Calculated properties

aniline adsorbed on TiN(111), with a full layer of O in the places of the next N, coverage 1.08 per nm², intact | rev-vdW-DF2 (remark: not checked against measurements; an idealized termination; a bond of the surface opens) | energy of adsorption, negative when adsorption is favorable: -0.77 eV
B2H6 on Si(100)(2×1) with a single OH and a single H on each dimer, the OH groups aligned on one side of the row, non-dissociative adsorption, θ = 0.85 nm⁻² | rev-vdW-DF2//r2SCAN+rVV10 (remark: not checked against measurements) | energy of adsorption, negative when adsorption is favorable: -0.26 eV
clean Cu2O(111) with adsorbed W(CO)6, non-dissociative adsorption, θ = 0.81 nm⁻² | rev-vdW-DF2//r2SCAN+rVV10 (remark: not checked against measurements; the surface is metastable, as it has a lower form; a bond of the surface opens) | energy of adsorption, negative when adsorption is favorable: -1.04 eV
Si(OMe)4 adsorbed on α-cristobalite SiO2(101) with 4.9 single silanols per nm², non-dissociative adsorption, θ = 0.61 nm⁻² | RPBE-D3//r2SCAN+rVV10 (remark: the same calculation in r2SCAN+rVV10 missed its lab check) | energy of adsorption, negative when adsorption is favorable: -0.88 eV
Rh(acac)3 on Rh(111) precovered with 5.1 × 10¹⁴ H atoms/cm², 1.57 nm² cell, acac: acetylacetonate | r2SCAN+rVV10//rev-vdW-DF2 (remark: the same calculation in rev-vdW-DF2 missed its lab check on clean surfaces; the slab's lower magnetic state isn't used) | Ead (negative = bound): -3.19 eV | adsorption energy relative to that on the clean surface (positive = destabilized): 0.08 eV
MeSH adsorbed on bare C54-TiSi2(001), non-dissociative adsorption, θ = 0.64 nm⁻² | RPBE (remark: not checked against measurements; the thin slab distorts; the surface is metastable, as it has a lower form) | energy of adsorption, negative when adsorption is favorable: -0.54 eV
CO adsorbate on the Co/Si-terminated CoSi(100) slab with a pre-existing Si adlayer of 15.4 atoms nm⁻², 1.17 nm² surface supercell | r2SCAN+rVV10//rev-vdW-DF2 (remark: the same calculation in rev-vdW-DF2 missed its lab check on clean surfaces; the slab's lower magnetic state isn't used) | Ead (negative = bound): -0.93 eV | adsorption energy relative to that on the clean surface (positive = destabilized): 1.33 eV
H2Se adsorbed on bare α-Al2O3(0001), coverage 0.73 per nm², intact | ωB97M-V//r2SCAN+rVV10 (remark: not checked against measurements; at best metastable, as a reacted form is lower in r2SCAN+rVV10) | energy of adsorption, negative when adsorption is favorable: -0.87 eV
HfCl4 adsorbed on a free monolayer of MoSe2, coverage 0.66 per nm², intact | RPBE-D3//r2SCAN+rVV10 (remark: not checked against measurements) | energy of adsorption, negative when adsorption is favorable: -0.52 eV
acetone adsorbed on Si0.5Ge0.5(100)-(2×1), with one H on each dimer atom, non-dissociative adsorption, θ = 0.82 nm⁻² | rev-vdW-DF2//r2SCAN+rVV10 (remark: not checked against measurements; one random arrangement of the alloy; at best metastable, as a reacted form is lower in r2SCAN+rVV10) | energy of adsorption, negative when adsorption is favorable: -0.33 eV
N2 adsorbate on NH2/NH-terminated β-Si3N4(0001) (6.0 NH2 nm⁻², 6.0 NH nm⁻²), non-dissociative adsorption, θ = 0.67 nm⁻² | ωB97M-V//r2SCAN+rVV10 (remark: not checked against measurements) | energy of adsorption, negative when adsorption is favorable: -0.13 eV
H2O adsorbed on bare tetragonal SrTiO3(001), SrO-ended, coverage 0.83 per nm², intact | HSE06-D3//r2SCAN+rVV10 (remark: the real surface's reconstruction is left out; at best metastable, as a reacted form is lower in r2SCAN+rVV10) | energy of adsorption, negative when adsorption is favorable: -1.11 eV